Calculated properties

hydroxylated monoclinic ZrO2(-111), with 2.3 terminal OH, 2.3 bridging OH and 2.3 H2O per nm², reaction O-H* + GaMe3 → O-GaMe2* + CH4 (first ligand exchange), surface cell area 1.33 nm²
functional: transition-state theory on r2SCAN+rVV10
remark: this method missed its lab check on barriers; other bonds change too
log10 k<sub>ads</sub>→TS (k in s⁻¹) at 100 °C: 4.0
log10 k<sub>ads</sub>→TS (k in s⁻¹) at 200 °C: 5.9
log10 k<sub>ads</sub>→TS (k in s⁻¹) at 300 °C: 7.2
log10 k<sub>ads</sub>→TS (k in s⁻¹) at 400 °C: 8.0

chlorine-terminated Si(001)-2×1 surface, reaction GeH2(g) + Cl* → GeH2Cl* (insertion in a surface bond) at a surface Ge atom next to Si, surface cell area 2.36 nm²
functional: transition-state theory on HSE06-D3(BJ)//r2SCAN+rVV10
remark: not checked against measurements; a barrierless path may exist
log10 k<sub>ads</sub>→TS (k in s⁻¹) at 1000 °C: 12.0

hydroxylated α-Al<sub>2</sub>O<sub>3</sub>(0001) surface (15.3 bridging OH nm⁻²), reaction O-H* + MgCp2 → O-Mg(C5H5)* + CpH (first ligand exchange), surface cell area 1.37 nm²
functional: transition-state theory on HSE06-D3(BJ)//r2SCAN+rVV10
remark: r2SCAN+rVV10 missed its lab check on barriers; a higher saddle may lie on the way
log10 k<sub>ads</sub>→TS (k in s⁻¹) at 100 °C: -0.4
log10 k<sub>ads</sub>→TS (k in s⁻¹) at 200 °C: 2.3
log10 k<sub>ads</sub>→TS (k in s⁻¹) at 300 °C: 4.1
log10 k<sub>ads</sub>→TS (k in s⁻¹) at 400 °C: 5.4

otherwise H-covered Si(001)-2×1, reaction Si2H6(g) → SiH3* + SiH3* (dissociative adsorption; SiH3 goes to the P atom and SiH3 to the Si atom) at the two atoms of one dimer (bare Si and bare P), 2.36 nm² cell
functional: transition-state theory on rev-vdW-DF2//r2SCAN+rVV10
remark: r2SCAN+rVV10 missed its lab check on barriers
log10 k<sub>ads</sub>→TS (k in s⁻¹) at 800 °C: 10.3
log10 k<sub>ads</sub>→TS (k in s⁻¹) at 1000 °C: 10.7

β-Si3N4(0001) with 6.0 NH2 and 6.0 NH per nm², reaction N-H* + SiI4 → N-SiI3* + HI (first ligand exchange), 1.50 nm² cell
functional: transition-state theory on HSE06-D3(BJ)//r2SCAN+rVV10
remark: r2SCAN+rVV10 missed its lab check on barriers; a lower path may exist
log10 k<sub>ads</sub>→TS (k in s⁻¹) at 300 °C: 4.0
log10 k<sub>ads</sub>→TS (k in s⁻¹) at 400 °C: 5.1

α-cristobalite SiO<sub>2</sub>(101) with single silanols (one OH per surface Si) at 4.9 per nm², reaction O-Hf(MeCp)2(OMe)* + H2O → O-Hf(MeCp)2(OH)* + MeOH (co-reactant's ligand exchange; following O-H* + Hf(MeCp)2Me(OMe) → O-Hf(MeCp)2(OMe)* + CH4; the grafted Hf is bonded to one O of the surface), surface cell area 1.63 nm²
functional: transition-state theory on RPBE//r2SCAN+rVV10
remark: r2SCAN+rVV10 missed its lab check on barriers; a higher saddle may lie on the way
log10 k<sub>ads</sub>→TS (k in s⁻¹) at 300 °C: -1.9
log10 k<sub>ads</sub>→TS (k in s⁻¹) at 400 °C: 0.1

LaF<sub>3</sub>(0001) surface, ligand transfer F* + AlCl(CH3)2 → CH3* + AlFCl(CH3), which hands CH3 to a top La atom (originally bonded to 9 F), surface unit cell of 1.33 nm²
functional: transition-state theory on HSE06-D3(BJ)//r2SCAN+rVV10
remark: r2SCAN+rVV10 missed its lab check on barriers; a higher saddle may lie on the way; a lower path may exist; the products lie above the transition state
log10 k<sub>ads</sub>→TS (s⁻¹) at 150 °C, adsorbed state as reactant: -14.5
log10 k<sub>ads</sub>→TS (s⁻¹) at 250 °C, adsorbed state as reactant: -9.4
log10 k<sub>ads</sub>→TS (s⁻¹) at 350 °C, adsorbed state as reactant: -6.0

clean rhodium (111) surface, reaction MoO2Cl* → MoO2* + Cl* (further dissociation; following MoO2Cl2 → MoO2Cl* + Cl*; the grafted Mo is bonded to three Rh of the surface), surface cell area 0.99 nm²
functional: transition-state theory on rev-vdW-DF2//r2SCAN+rVV10
remark: not checked against measurements; its electronic state is in doubt; r2SCAN+rVV10's magnetism here may be an artefact
log10 of k in 1/s for the activated step at a temperature of 100 °C: 5.7
log10 of k in 1/s for the activated step at a temperature of 200 °C: 7.2
log10 of k in 1/s for the activated step at a temperature of 300 °C: 8.2
log10 of k in 1/s for the activated step at a temperature of 400 °C: 8.9

sixfold-coordinated site on the α-AlF<sub>3</sub> (01-12) surface, ligand transfer F* + Hhfac → hfac* + HF, which hands hfac to a top Al atom (originally bonded to 6 F), surface unit cell of 1.92 nm²
functional: transition-state theory on HSE06-D3(BJ)//r2SCAN+rVV10
remark: r2SCAN+rVV10 missed its lab check on barriers
log10 k<sub>ads</sub>→TS (s⁻¹) at 150 °C, adsorbed state as reactant: -4.9
log10 k<sub>ads</sub>→TS (s⁻¹) at 250 °C, adsorbed state as reactant: -1.4
log10 k<sub>ads</sub>→TS (s⁻¹) at 350 °C, adsorbed state as reactant: 1.0

clean Al0.25Ga0.75N(10-10), reaction NH3(g) → NH2* + H* (dissociative adsorption; NH2 goes to the Ga atom and H to the N atom) at two bonded surface atoms (bare Ga and bare N), 1.29 nm² cell
functional: transition-state theory on HSE06-D3(BJ)//r2SCAN+rVV10
remark: r2SCAN+rVV10 missed its lab check on barriers; one random arrangement of the alloy; the adsorbed state is at another site
log10 k<sub>ads</sub>→TS (k in s⁻¹) at 700 °C: 7.8
log10 k<sub>ads</sub>→TS (k in s⁻¹) at 900 °C: 8.8
log10 k<sub>ads</sub>→TS (k in s⁻¹) at 1100 °C: 9.5

Si(100)-(2×1) with one OH and one H per dimer, all OH on the same side of the dimer row, reaction O-H* + GaMe3 → O-GaMe2* + CH4 (first ligand exchange), surface cell area 1.18 nm²
functional: transition-state theory on ωB97M-V//r2SCAN+rVV10
remark: r2SCAN+rVV10 missed its lab check on barriers
log10 k<sub>ads</sub>→TS (k in s⁻¹) at 300 °C: 4.4
log10 k<sub>ads</sub>→TS (k in s⁻¹) at 400 °C: 5.7

GaN(10-10), with one NH2 on each top Ga and one H on each top N, reaction N-GaMe2* + NH3 → N-GaMe(NH2)* + CH4 (co-reactant's ligand exchange; following N-H* + GaMe3 → N-GaMe2* + CH4; the grafted Ga is bonded to one N and one NH2 of the surface), 0.99 nm² cell
functional: transition-state theory on rev-vdW-DF2//r2SCAN+rVV10
remark: r2SCAN+rVV10 missed its lab check on barriers
log10 k<sub>ads</sub>→TS (k in s⁻¹) at 300 °C: -3.0
log10 k<sub>ads</sub>→TS (k in s⁻¹) at 400 °C: -0.5

Mo(110) with a terrace F density of 8.0 per nm², etch step *MoOF + *F → MoOF2(g) (the Mo is an adatom, and takes F from the terrace), surface unit cell of 1.12 nm²
functional: transition-state theory on r2SCAN+rVV10
remark: not checked against measurements; a lower path may exist; other bonds change too; the products lie above the transition state
log10 of the rate constant of the barrier-crossing step at 25 °C, with k in s⁻¹: -5.1
log10 of the rate constant of the barrier-crossing step at 250 °C, with k in s⁻¹: 2.8
log10 of the rate constant of the barrier-crossing step at 600 °C, with k in s⁻¹: 7.1

W(110) with a terrace Cl density of 5.3 per nm², etch step *WO2 + *Cl → WO2Cl(g) (the W is an adatom, and takes Cl from the terrace), surface unit cell of 1.13 nm²
functional: transition-state theory on rev-vdW-DF2//r2SCAN+rVV10
remark: not checked against measurements; the products lie above the transition state
log10 of the rate constant of the barrier-crossing step at 25 °C, with k in s⁻¹: -0.4
log10 of the rate constant of the barrier-crossing step at 250 °C, with k in s⁻¹: 5.4
log10 of the rate constant of the barrier-crossing step at 600 °C, with k in s⁻¹: 8.4

clean anatase TiO<sub>2</sub> (101) slab, ligand transfer O* + NbF5 → O-NbF4* + F*, which hands F to a top Ti atom (originally bonded to 5 O), surface unit cell of 1.55 nm²
functional: transition-state theory on rev-vdW-DF2//r2SCAN+rVV10
remark: not checked against measurements; a higher saddle may lie on the way
log10 k<sub>ads</sub>→TS (s⁻¹) at 150 °C, adsorbed state as reactant: 7.2
log10 k<sub>ads</sub>→TS (s⁻¹) at 250 °C, adsorbed state as reactant: 8.2
log10 k<sub>ads</sub>→TS (s⁻¹) at 350 °C, adsorbed state as reactant: 8.9

Nb(110) with a terrace F density of 7.3 per nm², etch step *NbF2 + *F → NbF3(g) (the Nb is an adatom, and takes F from the terrace), surface unit cell of 1.23 nm²
functional: transition-state theory on rev-vdW-DF2//r2SCAN+rVV10
remark: not checked against measurements; the products lie above the transition state
log10 of the rate constant of the barrier-crossing step at 25 °C, with k in s⁻¹: 1.8
log10 of the rate constant of the barrier-crossing step at 250 °C, with k in s⁻¹: 6.6
log10 of the rate constant of the barrier-crossing step at 600 °C, with k in s⁻¹: 9.2

otherwise clean GaAs(110) surface, reaction CH3* + H* → CH4(g) (recombinative desorption) at two top atoms that surface each other across a trough (Ga-CH3 and As-H), surface cell area 1.35 nm²
functional: transition-state theory on rev-vdW-DF2//r2SCAN+rVV10
remark: r2SCAN+rVV10 missed its lab check on barriers
log10 of k in 1/s for the activated step at a temperature of 400 °C: 4.9
log10 of k in 1/s for the activated step at a temperature of 550 °C: 6.3
log10 of k in 1/s for the activated step at a temperature of 700 °C: 7.2

fluorinated β-Ga<sub>2</sub>O<sub>3</sub>(010) with 11.6×10¹⁴ F/cm², ligand transfer F* + AlCl(CH3)2 → Cl* + AlF(CH3)2, which hands Cl to a top Ga atom (originally bonded to 3 F and 2 O; already with 1 Cl in place of as many F), surface unit cell of 1.37 nm²
functional: transition-state theory on r2SCAN+rVV10
remark: this method missed its lab check on barriers; a higher saddle may lie on the way; the products lie above the transition state; the surface is metastable, as it has a lower form
log10 k<sub>ads</sub>→TS (s⁻¹) at 150 °C, adsorbed state as reactant: 6.8
log10 k<sub>ads</sub>→TS (s⁻¹) at 250 °C, adsorbed state as reactant: 7.9
log10 k<sub>ads</sub>→TS (s⁻¹) at 350 °C, adsorbed state as reactant: 8.7

clean Si(001)-2×1, with its top layer of As, reaction P (adatom) + As (top layer) → P (top layer) + As (adatom) (an adatom's exchange into the top layer), 2.36 nm² cell
functional: transition-state theory on rev-vdW-DF2//r2SCAN+rVV10
remark: not checked against measurements
log10 of k in 1/s for the activated step at a temperature of 400 °C: 7.3
log10 of k in 1/s for the activated step at a temperature of 600 °C: 8.6
log10 of k in 1/s for the activated step at a temperature of 800 °C: 9.3
log10 of k in 1/s for the activated step at a temperature of 1000 °C: 9.9

H-covered 4H-SiC(000-1) with bilayer steps, apart from the reacting sites, reaction F* + H* → HF(g) (recombinative desorption) at an atom of a step's edge and the lower terrace's nearest (Si-F and C-H), surface cell area 2.62 nm²
functional: transition-state theory on HSE06-D3(BJ)//r2SCAN+rVV10
remark: r2SCAN+rVV10 missed its lab check on barriers; a state with two lone dangling bonds may have a lower, spin-polarized form; the products lie above the transition state; the saddle may be that of another motion
log10 of k in 1/s for the activated step at a temperature of 1100 °C: -3.4
log10 of k in 1/s for the activated step at a temperature of 1350 °C: -0.7
log10 of k in 1/s for the activated step at a temperature of 1600 °C: 1.3

clean AlN (10-10), reaction AlCl3(g) → AlCl2* + Cl* (dissociative adsorption; AlCl2 goes to the N atom and Cl to the Al atom) at two bonded surface atoms (bare Al and bare N), surface cell area 1.23 nm²
functional: transition-state theory on HSE06-D3(BJ)//r2SCAN+rVV10
remark: r2SCAN+rVV10 missed its lab check on barriers
log10 k<sub>ads</sub>→TS (k in s⁻¹) at 1100 °C: 11.5
log10 k<sub>ads</sub>→TS (k in s⁻¹) at 1350 °C: 11.7
log10 k<sub>ads</sub>→TS (k in s⁻¹) at 1600 °C: 11.8

β-ZrF<sub>4</sub> (100) facet, ligand transfer F* + AlCl(CH3)2 → CH3* + AlFCl(CH3), which hands CH3 to a top Zr atom (originally bonded to 6 F), surface unit cell of 1.54 nm²
functional: transition-state theory on ωB97M-V//r2SCAN+rVV10
remark: r2SCAN+rVV10 missed its lab check on barriers; a higher saddle may lie on the way; the barrier may be largely the molecule's release from another site; the products lie above the transition state
log10 k<sub>ads</sub>→TS (s⁻¹) at 150 °C, adsorbed state as reactant: 1.9
log10 k<sub>ads</sub>→TS (s⁻¹) at 250 °C, adsorbed state as reactant: 3.9
log10 k<sub>ads</sub>→TS (s⁻¹) at 350 °C, adsorbed state as reactant: 5.3

otherwise H-covered In0.25Ga0.75N(0001), reaction CH3* + H* → CH4(g) (recombinative desorption) at two neighbouring top atoms (Ga-CH3 and Ga-H), H on three top atoms in four, 1.11 nm² cell
functional: transition-state theory on r2SCAN+rVV10
remark: this method missed its lab check on barriers; one random arrangement of the alloy
log10 of k in 1/s for the activated step at a temperature of 700 °C: 0.8
log10 of k in 1/s for the activated step at a temperature of 900 °C: 2.9
log10 of k in 1/s for the activated step at a temperature of 1100 °C: 4.4

ZnF<sub>2</sub>(110) surface, ligand transfer F* + Si(CH3)4 → CH3* + SiF(CH3)3, which hands CH3 to a top Zn atom (originally bonded to 5 F), surface unit cell of 1.65 nm²
functional: transition-state theory on ωB97M-V//r2SCAN+rVV10
remark: r2SCAN+rVV10 missed its lab check on barriers
log10 k<sub>ads</sub>→TS (s⁻¹) at 150 °C, adsorbed state as reactant: -7.6
log10 k<sub>ads</sub>→TS (s⁻¹) at 250 °C, adsorbed state as reactant: -3.7
log10 k<sub>ads</sub>→TS (s⁻¹) at 350 °C, adsorbed state as reactant: -1.0

H-covered Ge(100)-(2×1) at 1 ML (one H per dimer atom), reaction Ge-H* + HfCl4 → Ge-HfCl3* + HCl (ligand exchange on a hydrogen-ended surface), surface cell area 1.28 nm²
functional: transition-state theory on r2SCAN+rVV10
remark: not checked against measurements; the products lie above the transition state
log10 k<sub>ads</sub>→TS (k in s⁻¹) at 300 °C: 0.4
log10 k<sub>ads</sub>→TS (k in s⁻¹) at 400 °C: 2.3

a-InGaZnO<sub>4</sub> with 6.9 OH/nm², reaction O-Si(SiCl3)Cl2* + H2O → O-Si(SiCl3)Cl(OH)* + HCl (co-reactant's ligand exchange; following O-H* + Si2Cl6 → O-Si(SiCl3)Cl2* + HCl; the grafted Si is bonded to one O of the surface; SiCl3 = trichlorosilyl), surface cell area 1.16 nm²
functional: transition-state theory on r2SCAN+rVV10
remark: this method missed its lab check on barriers; one patch of a glass that a learned potential made
log10(k/s⁻¹) from an intermediate at 300 °C: 4.9
log10(k/s⁻¹) from an intermediate at 400 °C: 6.1

Co(0001) with a terrace Cl density of 1.2 per nm², etch step *CoCl2 + *Cl → CoCl3(g) (the Co is an adatom, and takes Cl from the terrace), surface unit cell of 0.84 nm²
functional: transition-state theory on RPBE//r2SCAN+rVV10
remark: not checked against measurements; a higher saddle may lie on the way; the products lie above the transition state; the saddle may be that of another motion
log10 of the rate constant of the barrier-crossing step at 25 °C, with k in s⁻¹: 3.7
log10 of the rate constant of the barrier-crossing step at 250 °C, with k in s⁻¹: 7.7
log10 of the rate constant of the barrier-crossing step at 600 °C, with k in s⁻¹: 9.8